According to PET-OMat-S (machine-learned potential), Ba₄GeS₄Se₄Si in Pm has a volume of 30.2 Å³/atom.